| crystal | case | theory | remark | result |
|---|---|---|---|---|
| Si-I | point defect Co_i, q = +1, S = 2/2, without phonon–carrier scattering, n_def = 1×10²⁰ cm⁻³ | PBEsol (partly with r²SCAN force constants) + T-matrix and Boltzmann transport | the same calculation in r2SCAN missed its lab check on dopants that give free carriers; leaves out scattering by the defect's spin or reorientation; sensitive to a small gap between the defect's levels | defect contribution to the mean phonon scattering rate at 1 THz 0.19 ns⁻¹; defect contribution to the mean phonon scattering rate at 1.5 THz 1.3 ns⁻¹; defect contribution to the mean phonon scattering rate at 2 THz 7.0 ns⁻¹; defect contribution to the mean phonon scattering rate at 3 THz 160 ns⁻¹; defect contribution to the mean phonon scattering rate at 4 THz 97 ns⁻¹; defect contribution to the mean phonon scattering rate at 6 THz 62 ns⁻¹ |
| wurtzite-type Zn0.67Mg0.33O containing 8.33 at.% substitutional sulfur on an anion basis | zero external stress, random alloy modelled by one Zn32Mg16O44S4 SQS, no domain walls | r²SCAN+rVV10 | - | frozen-ion piezoelectric constant e33 -0.47 C/m²; e33, ionic part 1.84 C/m²; unrelaxed-ion elastic constant C33 282 GPa |
| clean amorphous Al2O3 | C atom (bonded to 3 H and C) of intact adsorbed EtSH, adsorbed at an areal density of 0.90/nm² | r²SCAN ΔSCF on r²SCAN+rVV10 geometries | not checked against measurements; one small patch, and a learned potential made the glass; at best metastable, as a reacted form is lower | C 1s binding energy shift relative to C bonded to 3 H and C in gas-phase ethanethiol 0.07 eV; initial-state part of the C 1s shift (relative to C bonded to 3 H and C in gaseous EtSH) 0.97 eV; final-state (screening) part of the C 1s shift (relative to C bonded to 3 H and C in gaseous EtSH) -0.90 eV |
| reaction Hf(N(CH3)2)3(NH2)* → Hf(HN(CH3)2)(N(CH3)2)2(NH)* on Hf/N-terminated HfN(100) | - | r²SCAN+rVV10//rev-vdW-DF2 | the same calculation in rev-vdW-DF2 missed its lab check | activation energy from the adsorbed reactant 1.56 eV |
| H diffusion along the Σ3 (112)[1-10] symmetric tilt grain boundary in bcc W | - | PBEsol | the same calculation in r2SCAN missed its lab check | activation energy for diffusion along [1-10] (including any defect formation energy) 0.55 eV; activation energy for diffusion along [11-1] (including any defect formation energy) 0.60 eV; activation energy in the easiest direction minus the bulk value 0.35 eV; activation energy of the triple product sδD_gb minus that of bulk diffusion (easiest direction) -0.33 eV |
| a-InGaZnO4 (cooling rate 3 K/ps) | In atom (bonded to 6 O; 3.71 Å from the defect) at an O vacancy holding one H (charge -1; as H on metal; the missing O was bonded to 2 Ga and 2 Zn; nearest metals Ga at 1.6 Å, Zn at 1.7 Å, Zn at 2.0 Å, Ga at 2.5 Å and Zn at 3.4 Å) | HSE06 on r²SCAN geometries | such values missed their lab check, which had only other elements; a learned potential made the glass; it may ionize in a larger cell; metals trap two of the electrons, and in HSE06 such forms are almost never as stable as charge +1 | quadrupole coupling constant C_Q of ¹¹⁵In 257 MHz |
| non-crystalline In–Ga–Zn oxide with [In]:[Ga]:[Zn] = 1:1:2 | O atom (bonded to 2 In and 2 Zn; 3.00 Å from the defect) at interstitial H (charge -1; as a hydroxyl; nearest metals Zn at 2.2 Å, In at 2.4 Å, Zn at 2.4 Å, Zn at 2.7 Å and Zn at 3.0 Å) | r2SCAN | not checked against measurements; a learned potential made the glass; it may ionize in a larger cell; metals trap two of the electrons, and in HSE06 such forms are almost never as stable as charge +1; without the cell's charged background, about 0.2 eV higher per unit of positive charge; with the core hole its sign may differ | O 1s XPS binding energy shift (initial-state approximation) referenced to the mean of all O sites in the defect-free film -0.08 eV; initial-state ΔBE(O 1s) vs. the same atom without the defect -0.04 eV |
| aminated monoclinic HfO2(001), with 3.8 bridging NH2 and 3.8 bridging OH per nm² | recoil ejection of O from the surface, kick along the outward normal to the O atom, which has 3 O-Hf bonds to the surface and lies 2.63 Å below the highest atom, 1.06 nm² cell at 0 K, one trajectory after a recoil of 12.42 eV | r²SCAN molecular dynamics | - | E_kin,⊥ of the O atom at 4.45 fs 11.63 eV; E_kin,⊥ of the O atom at 9.15 fs 9.94 eV; E_kin,⊥ of the O atom at 13.42 fs 8.02 eV; E_kin,⊥ of the O atom at 19.33 fs 5.58 eV; E_kin,⊥ of the O atom at 26.44 fs 4.02 eV; E_kin,⊥ of the O atom at 33.15 fs 3.26 eV |
| zinc blende AlN co-doped with 16.7% Ga and 16.7% La on the cation sites | unstressed, disorder represented by a single Al32Ga8La8N48 quasirandom cell | LDA | not checked against measurements; sensitive to the k-mesh or electronic state | relative energy (wurtzite phase = 0) 26.8 meV per formula unit |
| α-cristobalite SiO2(101) with 4.9 single silanols per nm² | etch step (*O)2SiF2 + HCl(g) + NH3(g) → (*O)SiClF2 + *OH + NH3(g) (HCl breaking the Si-O back bond, with NH3 as the proton's relay; once the site has reacted with 1 HF), 1.63 nm² cell | rev-vdW-DF2//r²SCAN+rVV10 | r2SCAN+rVV10 missed its lab check on barriers; a higher saddle may lie on the way; the saddle covers only a later part of the step; the saddle covers only part of the step | reverse barrier from the adsorbed products 0.04 eV |
| non-crystalline Ga-Zn oxide of metal composition Ga:Zn = 1:1 | Ga atom (bonded to 5 O; 3.71 Å from the defect) at an O vacancy (charge +2; the missing O was bonded to 2 Ga and 1 Zn; nearest metals Zn at 2.1 Å, Ga at 2.1 Å, Ga at 2.5 Å, Ga at 3.1 Å and Ga at 3.7 Å) | LAK on r²SCAN geometries | such values missed their lab check; a learned potential made the glass; includes a lasting rearrangement of the glass | C_Q (e²qQ/h) of ⁷¹Ga -7.5 MHz |
| freestanding (001)-oriented monoclinic ZrO2 (P21/c) thin film with a thickness of 6 cation layers | bare 2×1 supercell of 54 Å² with 2 Gd substituting for Zr and 1 O vacancy, dopants in cation layer 2 from the surface | LDA on r²SCAN+rVV10 geometries | the same calculation in r2SCAN+rVV10 missed its lab check; includes a lasting rearrangement of the host; includes the doped film's leaving its phase with the dopants in the middle | dopant segregation energy ΔE_seg from the slab centre (negative when favoured) -0.162 eV per Gd |